DFT results

[GGA-PBEsol] wurtzite SnC [P63mc], (11-20) surface, 7.1 Å film, hydrogen-capped: ionization energy = 4.8 eV
[SCAN] AgReO4 [I4_1/a], (001) slab, film thickness 8.5 Å: electron affinity (EA) = 5.2 eV
[LDA] HfTaC2 [R-3m], Zr substituting for Hf, 1 in 7: cell parameter a = 3.171 Å, lattice parameter c = 15.61 Å, mean dopant–neighbour distance over the 6 closest atoms = 2.287 Å, relative change in volume per atom = 0.227 %
[PBE+D3(BJ)] HfSnS4 [P3m1], P substituting for S (site 1 of 4), 1 in 16: computed largest energy gap near the Fermi level = 0.581 eV, computed energy separation between the highest filled and lowest empty states = 0.000 eV
[PET-OMAD-S+D3(BJ) (machine-learned potential)] LiF [Fm-3m], (001) surface, 22.0 Å film: surface energy γ = 0.7 J m-2 [experimental value: LiF (Fm-3m): surface energy 0.34 J/m² (experimental)]
[GGA-PBE] K3Mn2Cl7 [I4/mmm]: cell parameter a = 5.063 Å, lattice parameter c = 25.61 Å [experimental value: a = 5.027, c = 25.325 Å (K3Mn2Cl7 type, tetragonal, X-ray powder diffraction)]
[PET-OMat-S+D3(BJ) (machine-learned potential)] chalcopyrite ZnSiAs2 [I-42d]: volume = 21 Å^3/atom
[LDA] GeSiO4 [P2_1], V_O (q = 0) (site 4 of 4), 24-atom supercell, elemental reference states (remark: doubtful: it includes the strain energy of another functional's geometry): formation energy E_f = 3.3 eV
[rSCAN] t-ZrO2, Zr_i (q = 0), Zr-rich environment, 24 atoms per supercell (remark: doubtful: it includes the strain energy of another functional's geometry): formation energy E_f = 3.3 eV
[HSE] BiCuSeO [P4/nmm]: computed minimum direct energy gap = 1.200 eV
[GGA-PBEsol] Ge7C [Cm], (010) slab, film thickness 5.7 Å: E_vac − E_F = 4.8 eV
[GGA-PBE] LiY3S3Te2 [P-62m]: computed band gap = 1.5 eV
[GGA-PBE] InAlSb2 [R3m], (11-20) surface, 9.0 Å film (remark: doubtful: it includes the strain energy of another functional's geometry): surface energy γ = 0.4 J m-2
[PBE+D3(BJ)] zinc-blende AlP [F-43m], (110) surface, 7.8 Å film: electron affinity (EA) = 4.2 eV
[PET-OMat-S (machine-learned potential)] Si5C4Ge [Cm], V_Si (q = 0) (next to 2 C), 30-atom supercell, elemental reference states: formation energy E_f = 1.0 eV
[GGA-PBE] GaAl5P6 [P3m1], V_Al (q = 0) (site 5 of 5), 36-atom supercell, elemental reference states (remark: doubtful: it includes the strain energy of another functional's geometry): formation energy E_f = 4.9 eV